Simulation summary

According to r²SCAN+rVV10, the reaction HfCl4 → HfCl3* + Cl* (opening one of the surface's Si-O bonds) on a-SiO$_2$ surface covered with fluorine at 4.1 atoms/nm² (1.45 nm² surface unit cell) (remark: one patch of a glass that a learned potential made; the slab has a lower form) has a Bader partial charge on the reacting Si atom in the transition-state structure of 3.28 e, a Bader partial charge on the reacting O atom in the transition-state structure of -1.51 e, a Bader partial charge on the reacting Hf atom in the transition-state structure of 2.49 e and a Bader partial charge on the reacting Cl atom in the transition-state structure of -0.74 e.